Computed values

Zr2TiHfS8 (P-3m1, no. 164) by DFT-HSE06 → calculated VBM–CBM gap 1.2 eV
Sn4Ge2Se3Te3 (P2/m, no. 10), at 4 gigapascals by DFT-r2SCAN → lattice parameter along the a axis 7.202 Å, b 4.189 Å, c 10.34 Å, mass per unit volume 6.600 g/cc, average nearest-neighbor distance ⟨dNN⟩ 2.907 Å, minimum distance from Te to its nearest neighbors 2.916 Å